First-principles data

[r2SCAN+SOC] intermetallic Ba2Cd in I4/mmm, (110) slab, 8.9 Å thick film: surface energy σ = 0.39 J/m2
[PET-OMat-S (machine-learned potential)] intermetallic FeCo4 in I4/m: average volume per atom = 11.2 Å3/atom
[HSE06] intermetallic SrCa2LaRu in P4/mmm, neutral vacancy on the La sublattice (V_La), relative to the pure elements, supercell of 30 atoms (remark: doubtful: it includes the strain energy of another functional's geometry): formation energy E_f = 1.98 eV
[r²SCAN] titanium vanadium carbide Ti2VC in P63/mmc, neutral vacancy on the C sublattice (v_C), supercell size: 32 atoms (remark: doubtful: the cells may differ in a second way, such as a distortion that only some of them made, so their differences needn't come from the stated change): maximum atomic displacement in the host lattice = 0.136 Å